Calculated properties

r2SCAN predicts that Si substituting for Al at the Σ5 (310)[001] symmetric tilt grain boundary in L12 Al3Sc (substituting for Al 0.4 Å from the boundary plane, one solute atom per 1.06 nm²) (remark: not checked against measurements) has an impurity segregation energy with respect to a substitutional lattice site in bulk Al3Sc (negative if bound) of -0.35 eV.